Calculated properties

formula; system; functional; result
4H-SiC; Rh substitutional on Si (Rh_Si), 4H polytype, charge 0, spin 1/2, on the hexagonal site of Si, about Cs symmetry, nucleus: C with 3 Si at 1.86 to 1.89 Å and 1 Rh at 1.98 Å, 1.98 Å from the atom with the most spin; DD-PBE0 on HSE06 geometries; "isotropic ¹³C hyperfine coupling constant 0.33 MHz; dipolar part of the ¹³C hyperfine interaction, (A∥ − A_iso)/2 5.77 MHz; spin density integrated over the atom's Voronoi cell 0.058 electrons"
diamond (C); Sn–N defect pair (Sn_C–N_C), charge 0, spin 1/2, about Cs symmetry, nucleus: C with 4 C at 1.49 to 1.56 Å, 1.49 Å from the atom with the most spin, mean of 2 alike; DFT-HSE06; "isotropic ¹³C hyperfine coupling constant -25.5 MHz; dipolar part of the ¹³C hyperfine interaction, (A∥ − A_iso)/2 1.19 MHz; spin density integrated over the atom's Voronoi cell 0.000 electrons; net s-electron spin within the atom's projector augmented-wave sphere -0.004 electrons; PAW-sphere p spin population of the atom -0.015 electrons"